Calculated properties

crystal; system; theory; remark; trap level Et − Ev (0/-1) [eV]; trap depth Ec − Et (0/-1) [eV]; trap level Et − Ev (-1/-2) [eV]; trap depth Ec − Et (-1/-2) [eV]
powellite (calcium molybdenum oxide); point defect C_O; r²SCAN with HSE06 band edges; further charges may be stable; 3.57; 1.31; 3.72; 1.16